Calculated properties

With HSE06@PBE, we obtain for a 2D sheet of Mo2 S6 W1 (Cm, no. 8) (2 layers) a calculated smallest valence-to-conduction band gap at the same k-point of 1.761 eV.

With GLLB-SC, we obtain for a 2D sheet of B4 N3 P1 (R3̄m, no. 166) (1 layer) a calculated smallest valence-to-conduction band gap at the same k-point of 5.741 eV.

Calculations on S3 Se1 W2 (C2/m, no. 12) with PBE0@PBE yield a calculated smallest valence-to-conduction band gap at the same k-point of 2.646 eV.

With DFT (PBEsol), we obtain for In2GaAlP4 (P3m1) a calculated smallest valence-to-conduction band gap at the same k-point of 0.626 eV.